Calculated properties

Compound  Symmetry  System  Functional  Remark  Result
Ti9O4N7  P-3m1  -  r2SCAN  -  average volume per atom 10.2 Å^3/atom
tetragonal Sr₃₂RhSn₁₆  I4mm  -  r2SCAN  the magnetic order is undecided  magnetic moment 0.02 μ_B/atom
monoclinic MoB₂O₆  C2  -  r²SCAN+U  -  average volume per atom 10.8 Å^3/atom
TlSrGe4N7  P31c  no spin  r2SCAN  -  ρ 6.63 g/cm^3; atomization energy per atom 4.22 eV per atom
hexagonal Zr₈Pb₅C₆  P6̄m2  -  r2SCAN  -  magnetic moment 0.00 μ_B/atom
Rb2GdLuO4  P2/m  -  r²SCAN+rVV10  -  ρ 7.04 g/cm^3; formation energy with respect to competing phases 8 meV per atom; atomization energy per atom 5.71 eV per atom
rhombohedral BaHf(BO₃)₂(101̄4) surface  R3̄  -  DD-RSH-CAM, as a correction to r²SCAN+rVV10  about 0.7 eV less on a face of like energy  ionisation energy (DD-RSH-CAM) 8.83 eV; DD-RSH-CAM electron affinity 0.11 eV
orthorhombic titanium cobalt antimonide  Pnma  -  r2SCAN  -  magnetic moment 0.00 μ_B/atom